Task: estimate the r2SCAN ΔSCF on r2SCAN+rVV10 geometries result for a surface Co atom (bonded to 7 Si, and to Ga of the adsorbate; 0.5 Å below the adsorbate-free surface's top heavy atom) beside intact adsorbed GaCl3 on clean CoSi$_{2}$(111) with the surface stacking sequence Si/Co/Si (surface coverage 0.91 nm⁻²) (remark: its lab check passed, but had no case like this; partly dissociated, with a bond stretched by over 18%; its calibration, in a metal, may not carry over; at best metastable, as a reacted form is lower).
Answer: core-level Co 2p3/2 binding energy (from the Fermi level, calibrated to one measured line) 778.66 eV

Task: estimate the RPBE ΔSCF on r2SCAN+rVV10 geometries result for a surface Co atom (bonded to 9 Co, and to Cl and Ta of the adsorbate; 0.1 Å above the adsorbate-free surface's top heavy atom) beside the adsorbed product of the step TaCl5 → TaCl4* + Cl* on adsorbate-free Co(0001) (surface coverage 1.19 nm⁻²) (remark: its lab check passed, but had no case like this; its calibration, in a metal, may not carry over; the product may have lower forms; about the mean of a spin-split line).
Answer: core-level Co 2p3/2 binding energy (from the Fermi level, calibrated to one measured line) 778.12 eV

Q: What does r2SCAN ΔSCF on r2SCAN+rVV10 geometries give for a Co atom (bonded to 5 C and Co) of intact adsorbed dicobalt hexacarbonyl tert-butylacetylene on clean (010)-oriented NiSi surface (Pnma convention, b shorter than a and c) (surface coverage 0.44 nm⁻²) (remark: its lab check passed, but had no case like this; the thin slab distorts; the surface is metastable, as it has a lower form; partly dissociated, with a bond stretched by over 18%; its calibration, in a metal, may not carry over; a bond of the surface opens; less sure for a transition metal in a compound)?
A: The core-level Co 2p3/2 binding energy (from the Fermi level, calibrated to one measured line) is 779.34 eV.

Q: What does RPBE ΔSCF on r2SCAN+rVV10 geometries give for a Co atom (in C6H5CoO; bonded to 6 C, and to 2 Ni of the surface) of the adsorbed product of the step CoCp(CO)2 → Co(C5H5)(CO)* + CO* on adsorbate-free Ni(111) (surface coverage 1.20 nm⁻²) (remark: its lab check passed, but had no case like this; its calibration, in a metal, may not carry over; the product may have lower forms; about the mean of a spin-split line; less sure for a transition metal in a compound)?
A: The core-level Co 2p3/2 binding energy (from the Fermi level, calibrated to one measured line) is 778.60 eV.